Nb2V3Mo (R-3m, #166), -3% (0001) biaxial strain by HSE06 → computed VBM–CBM gap 0.00 eV
SrAg2Hg6 (Immm, #71), constrained to the SrMg2Hg6 lattice by PBEsol → density of states within about 0.2 eV of the Fermi energy 0.379 states/eV per atom